Computed values

When TiAlAs [Fdd2, orthorhombic] ((001) plane strained biaxially by +3.6%, remaining dimensions unchanged) is calculated with r2SCAN meta-GGA, the mean distance to the closest neighbouring atom is 2.717 angstrom, the minimum first-shell distance around Ti is 2.713 angstrom and the longest Ti–X distance (X = first-shell neighbor) is 2.985 angstrom. When Pt2Al3 [P63/mmc] (on the lattice of Pt2Si3) is calculated with DFT (PBE), the mean distance to the closest neighbouring atom is 2.481 angstrom and the mean first-shell distance at the Al site is 2.533 angstrom. When HfZr2TiO8 [C222] (+3% biaxial strain in the (001) plane, other dimensions held) is calculated with r2SCAN meta-GGA, the mean distance to the closest neighbouring atom is 2.051 angstrom, the minimum first-shell distance around Ti is 2.005 angstrom and the longest Ti–X distance (X = first-shell neighbor) is 2.065 angstrom. We ran DFT (PBEsol) on Na2CoNiO4 [P-3m1] (+1.6% biaxial strain in the (0001) plane, other dimensions held) and found that its mean distance to the closest neighbouring atom is 2.060 angstrom, its minimum first-shell distance around O is 1.949 angstrom and its longest O–X distance (X = first-shell neighbor) is 1.971 angstrom. When TiSnS4 [Imma] (+1% uniaxial strain along [010], other dimensions held) is calculated with DFT (PBE), the mean distance to the closest neighbouring atom is 2.484 angstrom, the minimum first-shell distance around Ti is 2.444 angstrom and the longest Ti–X distance (X = first-shell neighbor) is 2.495 angstrom. When Pb4SnS5 [Immm] (+4.5% shear strain between [100] and [001]) is calculated with r2SCAN meta-GGA, the mean distance to the closest neighbouring atom is 2.891 angstrom, the minimum first-shell distance around Pb is 2.902 angstrom and the longest Pb–X distance (X = first-shell neighbor) is 3.078 angstrom. When TiIrSi2 [P2_1/m, monoclinic] ((001) plane strained biaxially by +2%, remaining dimensions unchanged) is calculated with r2SCAN meta-GGA, the mean distance to the closest neighbouring atom is 2.470 angstrom, the minimum first-shell distance around Ir is 2.456 angstrom and the longest Ir–X distance (X = first-shell neighbor) is 2.639 angstrom. We ran DFT (PBEsol) on rock-salt LiCl [Fm-3m, cubic] ((110) plane strained biaxially by +2%, remaining dimensions unchanged) and found that its mean distance to the closest neighbouring atom is 2.556 angstrom, its minimum first-shell distance around Li is 2.556 angstrom and its longest Li–X distance (X = first-shell neighbor) is 2.581 angstrom. When NaLi5Bi2 [P3m1, trigonal] (lattice fixed to that of NaLi5Sb2) is calculated with DFT (PBEsol), the mean distance to the closest neighbouring atom is 2.768 angstrom and the mean distance d_avg of the 11 nearest atoms from the Bi site is 2.954 angstrom. We ran r2SCAN meta-GGA on Zr2TiPdSi4 [Pm, monoclinic] (uniaxially strained by +4.5% along [001], zero transverse strain) and found that its mean distance to the closest neighbouring atom is 2.583 angstrom, its minimum first-shell distance around Si is 2.493 angstrom and its longest Si–X distance (X = first-shell neighbor) is 3.482 angstrom. We ran DFT (PBE) on TiGeO4 [Cmmm, orthorhombic] ((001) plane strained biaxially by +1.6%, remaining dimensions unchanged) and found that its mean distance to the closest neighbouring atom is 1.936 angstrom, its minimum first-shell distance around Ti is 1.950 angstrom and its longest Ti–X distance (X = first-shell neighbor) is 2.056 angstrom. When ZnSnN2 [P-6m2] (on the lattice of ZnGeN2) is calculated with PBE+D3(BJ), the mean distance to the closest neighbouring atom is 1.878 angstrom and the mean distance d_avg of the 3 nearest atoms from the Sn site is 1.878 angstrom. We ran DFT (PBEsol) on NbV3Si3Ge [Pm, monoclinic] (lattice fixed to that of NbTi3Si3Ge) and found that its mean distance to the closest neighbouring atom is 2.523 angstrom and its mean distance d_avg of the 12 nearest atoms from the V site is 2.787 angstrom. We ran DFT (PBEsol) on Y2Ga3Al3N8 [Pm, monoclinic] (lattice fixed to that of In2Ga3Al3N8) and found that its mean distance to the closest neighbouring atom is 1.927 angstrom and its mean distance d_avg of the 4 nearest atoms from the Y site is 2.145 angstrom. We ran rev-vdW-DF2 on α-SnS (uniaxially strained by +1% along [001], zero transverse strain) and found that its mean distance to the closest neighbouring atom is 2.651 angstrom, its minimum first-shell distance around S is 2.651 angstrom and its longest S–X distance (X = first-shell neighbor) is 2.693 angstrom. We ran DFT (PBE) on Ti2AlN [P6_3/mmc, hexagonal] ((0001) plane strained biaxially by -2.4%, remaining dimensions unchanged) and found that its mean distance to the closest neighbouring atom is 2.243 angstrom, its minimum first-shell distance around N is 2.057 angstrom and its longest N–X distance (X = first-shell neighbor) is 2.057 angstrom. We ran DFT (PBEsol) on SnGe7 [P3m1, trigonal] ((0001) plane strained biaxially by +3%, remaining dimensions unchanged) and found that its mean distance to the closest neighbouring atom is 2.509 angstrom, its minimum first-shell distance around Ge is 2.466 angstrom and its longest Ge–X distance (X = first-shell neighbor) is 2.684 angstrom. When a sheet of NaGaTe2 is calculated with DFT (PBEsol), the mean distance to the closest neighbouring atom is 2.891 angstrom, the vertical distance between the top and bottom atoms is 7.152 angstrom, the a is 3.517 angstrom and the mean distance d_avg of the 4 nearest atoms from the Na site is 3.060 angstrom. We ran DFT-LDA on a free-standing 2D crystal of InSe (+3% in-plane biaxial strain) and found that its mean distance to the closest neighbouring atom is 2.648 angstrom, its vertical distance between the top and bottom atoms is 3.213 angstrom, its minimum first-shell distance around Se is 2.648 angstrom and its longest Se–X distance (X = first-shell neighbor) is 2.673 angstrom. When GaAl3N4 [P3m1] (on the lattice of InAl3N4) is calculated with DFT (PBE), the mean distance to the closest neighbouring atom is 1.969 angstrom and the mean distance d_avg of the 4 nearest atoms from the Ga site is 2.011 angstrom. When YSc2Ga3N6 [C2] (on the lattice of YSc2Al3N6) is calculated with DFT (PBEsol), the mean distance to the closest neighbouring atom is 2.095 angstrom and the mean distance d_avg of the 6 nearest atoms from the Ga site is 2.151 angstrom. When Sb2AlP3 [Cc, monoclinic] (lattice fixed to that of In2AlP3) is calculated with DFT (PBEsol), the mean distance to the closest neighbouring atom is 2.454 angstrom and the mean distance d_avg of the 4 nearest atoms from the Sb site is 2.690 angstrom. We ran DFT (PBEsol) on Hg3S2Se [Imm2, orthorhombic] (lattice fixed to that of Cd3S2Se) and found that its mean distance to the closest neighbouring atom is 2.539 angstrom and its mean distance d_avg of the 4 nearest atoms from the Hg site is 2.559 angstrom. We ran DFT (PBEsol) on LuScTaNbO8 [P2] (+4.5% biaxial strain in the (010) plane, other dimensions held) and found that its mean distance to the closest neighbouring atom is 2.005 angstrom, its minimum first-shell distance around Lu is 2.230 angstrom and its longest Lu–X distance (X = first-shell neighbor) is 2.329 angstrom. We ran DFT (PBE) on AgCuS [Cmcm, orthorhombic] ((001) plane strained biaxially by +3%, remaining dimensions unchanged) and found that its mean distance to the closest neighbouring atom is 2.366 angstrom, its minimum first-shell distance around Cu is 2.332 angstrom and its longest Cu–X distance (X = first-shell neighbor) is 2.402 angstrom. When Mo3SnSe8 [P-6m2, hexagonal] (lattice fixed to that of Mo3SnS8) is calculated with r2SCAN+rVV10, the mean distance to the closest neighbouring atom is 2.549 angstrom and the mean distance d_avg of the 3 nearest atoms from the Se site is 2.549 angstrom. When GaAlAsSb [P3m1] (+1% uniaxial strain along [1-100], other dimensions held) is calculated with DFT (PBE), the mean distance to the closest neighbouring atom is 2.562 angstrom, the minimum first-shell distance around Al is 2.495 angstrom and the longest Al–X distance (X = first-shell neighbor) is 2.695 angstrom. We ran DFT (PBEsol) on In2PAs [P3m1, trigonal] (uniaxially strained by -1.5% along [0001], zero transverse strain) and found that its mean distance to the closest neighbouring atom is 2.557 angstrom, its minimum first-shell distance around In is 2.535 angstrom and its longest In–X distance (X = first-shell neighbor) is 2.616 angstrom. We ran DFT (PBE) on Pt3PdSi4 [Pm, monoclinic] ((001) plane strained biaxially by -2.4%, remaining dimensions unchanged) and found that its mean distance to the closest neighbouring atom is 2.422 angstrom, its minimum first-shell distance around Pd is 2.422 angstrom and its longest Pd–X distance (X = first-shell neighbor) is 2.881 angstrom. When GeHfO3 [Amm2] (on the lattice of GeTiO3) is calculated with DFT (PBE), the mean distance to the closest neighbouring atom is 1.931 angstrom and the mean distance d_avg of the 4 nearest atoms from the Hf site is 1.959 angstrom. We ran DFT (PBEsol) on CoTi [Pm-3m, cubic] (lattice fixed to that of CoAl) and found that its mean distance to the closest neighbouring atom is 2.451 angstrom and its mean distance d_avg of the 8 nearest atoms from the Ti site is 2.451 angstrom. We ran r2SCAN meta-GGA on TiGeSiO6 [P2, monoclinic] ((001) plane strained biaxially by -3%, remaining dimensions unchanged) and found that its mean distance to the closest neighbouring atom is 1.656 angstrom, its minimum first-shell distance around Si is 1.593 angstrom and its longest Si–X distance (X = first-shell neighbor) is 1.601 angstrom.